Simulation summary

Within PET-OMat-S (machine-learned potential), NbNiCu2 (space group F-43m) is found to have a bulk modulus B of 170 GPa.

Within PET-OMat-S (machine-learned potential), ScBiMn2O6 (space group R3) is found to have a bulk modulus B of 126 GPa.

Within MACE-MPA-0 (machine-learned potential), rhombohedral Mn₂RuNbO₆ (space group R3) (remark: not the ground state) is found to have a bulk modulus B of 160 GPa.

Within PET-MAD-S 1.6 (machine-learned potential), orthorhombic HgZn₂S₂Se (space group Imm2) is found to have a bulk modulus B of 64 GPa.

tetragonal GaPO₄ (space group I4̄) (lattice parameters set to AlPO₄ values) was studied in r2SCAN meta-GGA, where its bulk modulus B equals 24 GPa.

Within MACE-MPA-0+D3(BJ) (machine-learned potential), rhombohedral Ga₂InAl₂N₅ (space group R3m) is found to have a bulk modulus B of 225 GPa.

orthorhombic TiV₂NbO₈ (space group Immm) was studied in SevenNet-0 (machine-learned potential), where its bulk modulus B equals 222 GPa.

Within PET-OMat-S (machine-learned potential), Nb3Si3C5 (space group Cm) is found to have a bulk modulus B of 210 GPa.